{"compound": "Ir3Cu2", "space_group": "R-3m", "system": "(10-11) surface, 4.6 Å film", "method": "DFT-r2SCAN", "vertical distance between the film's topmost and bottommost nuclei [Å]": 4.103}
{"compound": "Co1 H6 Rb3", "space_group": "No. 225", "system": "(110) slab, 6.0 Å thick film", "method": "DFT-HSE06", "vertical distance between the film's topmost and bottommost nuclei [Å]": 4.454, "shortest interatomic distance [Å]": 1.531}
{"compound": "RbSnCl2I", "space_group": "P21/m", "system": "(001) surface, 8.2 Å film", "method": "DFT-r2SCAN", "vertical distance between the film's topmost and bottommost nuclei [Å]": 6.255, "shortest interatomic distance [Å]": 2.494}
{"compound": "Cs3CoH6", "space_group": "Fm-3m", "system": "(110) surface, 12.4 Å film", "method": "DFT-HSE06", "vertical distance between the film's topmost and bottommost nuclei [Å]": 11.31, "shortest interatomic distance [Å]": 1.537}